Computed values

Crystal  System  Theory  Remark  Result
unsupported 6-cation-layer HfO2 (110) slab cleaved from the tetragonal P42/nmc phase  indexed on a 3.6 × 3.6 × 5.2 Å cell, at -1.5% biaxial strain, bare  r2SCAN+rVV10  not checked against measurements; it may have no barrier to the lower form; only metastable  surface stress f along the 4.97 Å cell axis (f > 0 for tension) 4.99 N/m; surface stress component perpendicular to the 4.97 Å axis (positive in tension) 6.71 N/m; magnitude of the shear component of the surface stress along the 4.97 Å axis 0.03 N/m
amorphous Al2O3 surface bearing 7.2 OH groups per nm²  bis(cyclopentadienyl)dihydridomolybdenum adsorbed on a full inhibitor layer of aniline (bound by aniline + OH* → C6H6N* + H2O; 4.5 per nm²), 1.11 nm² cell, gas at 10 Pa  transition-state theory on HSE06-D3(BJ)//r2SCAN+rVV10  not checked against measurements; one patch of a glass that a learned potential made; the slab has a lower form; with estimated vibrations  log10 of the equilibrium fractional coverage of the molecular (non-dissociated) precursor state at 250 °C, ignoring its reactions -8.7
gallium- and lutetium-codoped wurtzite AlN, with 12.5% and 12.5% of cation sites occupied, respectively  stress-free, one quasi-random Al36Ga6Lu6N48 cell  DFT-PBEsol  not checked against measurements  lattice parameter a 3.194 Å; c-axis lattice constant 5.076 Å
subsurface interstitial O under the Ru/Si-terminated CsCl-type RuSi(110) surface  the most weakly bound atom of an adsorbed layer of 5.5 O atoms/nm² (4 per cell), with the others left on the surface, most stable site 2.15 to 4.3 Å deep  BEEF-vdW on rescaled rev-vdW-DF2 geometries  the same calculation in rev-vdW-DF2 missed its lab check on pure metals; the layer reconstructs the surface, and other reconstructions may be lower  energy relative to adsorbed O 3.47 eV
clean GaSb(110)  reaction Mg (adatom) + Ga (top layer) → Mg (top layer) + Ga (adatom) (an adatom's exchange into the top layer), 1.58 nm² cell  HSE06-D3(BJ)//r2SCAN+rVV10  not checked against measurements  reaction energy 0.15 eV; reaction energy for forming the product at the most favourable site found 0.05 eV
CrSi2-type NbGe2  r2SCAN structure  DFT-r2SCAN  -  Sharvin conductance per unit area through the (0001) plane 0.400 ×10¹⁵ S/m²; Sharvin conductance per unit area through the (10-10) plane 0.409 ×10¹⁵ S/m²; Sharvin conductance per unit area through the (11-20) plane 0.421 ×10¹⁵ S/m²; Sharvin conductance per unit area through the (10-11) plane 0.429 ×10¹⁵ S/m²
gas-phase dissociative ionization e⁻ + ZnEt(OiPr) → ZnEt⁺ + OiPr + 2 e⁻  -  r2SCAN-D4//ωB97X-D3(BJ)  not checked against measurements  thermochemical reaction threshold ΔE(0 K) 10.68 eV
amorphous InGaZnO4 of low density (5.24 g/cm³)  Zn atom (bonded to 4 O at 1.92 to 2.03 Å), defect-free, quenched sample 3  r2SCAN with semicore states  such values missed their lab check; a learned potential made the glass; the sign means little, as η is near 1  ⁶⁷Zn NMR quadrupolar coupling parameter C_Q -22.8 MHz
regular Zn–O bond near the interface between amorphous InGaZnO4 and amorphous SiO2 on top of it  0.6 Å into the amorphous SiO2 from interface 1, total charge 0, reaction: among the atoms of Zn-O + NH3, a step that breaks In-O, In-O, Zn-O, Zn-O, Zn-O, Si-N and N-H and forms In-O, Zn-N, Zn-O, Zn-N and O-H  DFT-HSE06  one path at one site in one model; a more direct path may be much lower; may include a change elsewhere in the stack; not checked against measurements  activation barrier in the forward direction 4.21 eV; activation energy for the reverse reaction, Ea,r 1.78 eV
wurtzite GaN with In on 33.3% of the cation sites  (0001) film at +2% biaxial strain, one quasi-random Ga32In16N48 cell, lowest unconstrained path found for polarization reversal in 48 formula units  DFT-PBEsol  not checked against measurements  ferroelectric switching barrier 93.7 meV per formula unit
Si2Cl6 on OH-terminated hexagonal La2O3(0001) with 10.0 OH per square nanometre  coverage 0.83 per nm², intact  HSE06-D3//r2SCAN+rVV10  not checked against measurements; one of several forms of this termination; the surface is metastable, as it has a lower form; at best metastable, as a reacted form is lower in r2SCAN+rVV10; a bond of the surface opens  adsorption energy (negative if bound) -3.12 eV
Pca2₁ ZrO2 with 18.8% Sb on cation sites, compensated by vacancies on 4.69% of O sites  stress-free, one quasi-random Zr26Sb6O61 cell, single domain, axis 1 the long one and 3 along the polarization as counted from fluorite  DFT-HSE06  not checked against measurements  piezoelectric coefficient e33 -1.11 C/m2; piezoelectric coefficient e31 -2.26 C/m2; piezoelectric coefficient e32 -1.60 C/m2; piezoelectric coefficient e15 -0.63 C/m2; piezoelectric coefficient e24 0.35 C/m2